Calculations on Rb₃Ag₃P₂ (space group R3̄m) (temperature: 300, mass of: Rb, mass: 23.0) with Boltzmann equation in r²SCAN, with Rb's mass set to 23 yield an average lattice thermal conductivity at 300 K (BTE, r2SCAN) with the atomic mass of one element changed of 0.85 W/m·K, a r2SCAN Boltzmann-transport lattice thermal conductivity κl along the best-conducting direction at 300 K after mass substitution on one element of 0.89 W/m·K, a minimum over directions of the lattice thermal conductivity κl at 300 K from r2SCAN Boltzmann transport with mass substitution on one element of 0.77 W/m·K, a κL,max/κL,min at 300 K (r²SCAN, BTE, mass of one element modified) of 1.16, a κ_lat (avg., isotopically pure, 300 K, r2SCAN-BTE, mass of one element modified) of 0.85 W/m·K and a mean fractional linewidth ⟨Γ/ω⟩ at T = 300 K from the phonon BTE (r2SCAN, one element assigned a different mass) of 4.29 %.
With Slack's formula on r²SCAN's elastic constants, we obtain for In₄Se₃ (space group Pnnm) a κL (Slack, 300 K) of 0.9 W/m·K. Measurements on it find a thermal conductivity of 1 W/(m K) (polycrystal, 298 K, spark plasma sintered, micron-sized grains).
Calculations on B20 RuGe (space group P213) (temperature: 300) with Boltzmann equation in PET-MAD, on a structure that the potential relaxed and DFT didn't yield an average lattice thermal conductivity at 300 K from the Boltzmann transport equation with a machine-learned potential of 6.51 W/m·K, a κL along the highest-κL direction (BTE, MLIP, 300 K) of 6.51 W/m·K, a LTC in the most thermally resistive direction at 300 K from the phonon Boltzmann equation with MLIP force constants of 6.51 W/m·K, a κL anisotropy (max/min) at 300 K from the phonon BTE with an ML potential of 1.00, a κL,avg (300 K, isotopically pure, BTE, MLIP) of 6.70 W/m·K and a mode-averaged relative phonon linewidth ⟨Γ/ω⟩ (MLFF + BTE, 300 K) of 1.08 %.
Calculations on Ti₃GaC(011) (space group Cmcm) with DFT-r2SCAN yield a surface energy γ of 2.16 J m-2.
With DFT-r2SCAN, we obtain for β-Nb₂C(213̄1) a surface energy γ of 2.99 J m-2.
With r²SCAN's bands fitted to HSE06's (with spin-orbit coupling), we obtain for ordered CdGe₀.₅Si₀.₅P₂ (space group I4̄) (temperature: 900, bands: hse06, carriers: holes, doping: 19) a HSE06+SOC band gap of the bands used of 2.08 eV.
Calculations on Cu₅Mn₇O₁₆ (space group C2/m) with r²SCAN+U yield a maximum local magnetic moment of 3.37 μ_B, a saturation magnetic polarisation Js of 0.88 T, a magnitude of the spin polarisation of the Fermi-level density of states of 100 % and an E(lowest non-FM order) − E(FM) of -12 meV per magnetic atom.
Calculations on CsAs5S8 (space group Cm) with HSE06 with spin-orbit coupling where it matters, averaged at 300 K, over all directions yield an average hole effective mass (HSE06) of 1.02 m₀.
With DFT-r2SCAN, we obtain for Fe₅Ni₄ (space group I4/mmm) a magnetic moment of 1.89 μ_B/atom.
Calculations on ordered ZnSe₀.₂₅S₀.₇₅ (space group Pmn2₁) with AMSET without the carriers' screening of phonons (r²SCAN's bands fitted to HSE06's, with spin-orbit coupling) yield a relative contribution of polar optical phonons to hole scattering in the pure crystal at 600 K of 96 %, a thermoelectric power factor (PF) anisotropy ratio, best/worst axis, with hole doping optimized for the best axis (AMSET, T = 600 K) of 1.3, an AMSET best-axis power factor S²σ at optimal hole doping at 600 K of 10.7 μW/(cm K²), a hole conductivity σp from AMSET (10¹⁹ holes/cm³, 600 K) of 10 S/cm and a μh (p = 10¹⁹ cm⁻³, 600 K, AMSET) of 7 cm²/Vs.
Calculations on CaGdPd₂As₂ (space group P6₃/mmc) with r²SCAN, with independent particles yield an extinction coefficient k of the film at 193 nm of 1.58, a n (film, λ = 193 nm) of 1.64 and a layer thickness d (OD = 3, λ = 193 nm) of 68 nm.
Calculations on ScNi₄As₂ (space group P4₂/mnm) with DFT-r2SCAN yield an E_form of -0.61 eV atom⁻¹.